Computed values

TASK gives N-for-O substitution near the interface of a-SiO2 capping a-InGaZnO4 (model 2) (6.4 Å from interface 1 on the amorphous InGaZnO4 side) (remark: one site in one model; a metastable level in HSE06; the glass itself may hold the carrier; includes a wider rearrangement of the stack; an unsure charge correction; the same calculation in HSE06 missed its lab check) a defect level (+3/+2) above EV of a-InGaZnO4 of 0.96 eV.

HISS predicts that O-deficient site (V_O) with added N close to the a-Al2O3/a-InGaZnO4 interface (0.6 Å from interface 1 on the amorphous Al2O3 side) (remark: one site in one model; a metastable level in HSE06; the glass itself may hold the carrier; includes a wider rearrangement of the stack; its depth differs with its charge; the same calculation in HSE06 missed its lab check) has a defect level (+2/+1) above EV of a-InGaZnO4 of 2.64 eV.

DFT-HSE06 predicts that an O vacancy near the interface of amorphous HfO2 on amorphous InGaZnO4 (6.3 Å into the amorphous InGaZnO4 from interface 1, at a site bonded to 2 Ga + 1 In) (remark: one site in one model; a metastable level; includes a wider rearrangement of the stack; not converged with the cell's size; this method missed its lab check) has a defect level (+1/0) above EV of a-InGaZnO4 of 1.60 eV, a (+1/0) charge transition level below the CBM of amorphous InGaZnO4 of 1.02 eV, a defect level (+1/0) above EV of a-HfO2 of 1.37 eV and a (+1/0) charge transition level below the CBM of amorphous HfO2 of 4.19 eV.